Simulation summary

crystal; space group; case; method; remark; result
4H-SiC; -; beryllium atom occupying a carbon lattice site (Be_C), 4H polytype, charge -2, on the C site with 4 Si at 1.89 Å, atom: Be with 4 Si at 1.95 Å, part of the defect; PBEsol ΔSCF on r²SCAN geometries; "such values missed their lab check, which had only other elements; metastable, as the same atoms form a lower defect"; Be 1s XPS chemical shift vs. Be on the Si site (q = -2) -3.71 eV
wurtzite BeO; P63mc, no. 186; fluorine–vacancy defect pair (F_O–Va_O), charge -1, atom: Be with 2 O at 1.80 Å and 4 Be at 2.11 to 2.21 Å, 1.1 Å from the defect; r²SCAN ΔSCF; such values missed their lab check, which had only other elements; Be 1s core-electron binding energy shift (ΔCEBE) relative to the pristine lattice -3.27 eV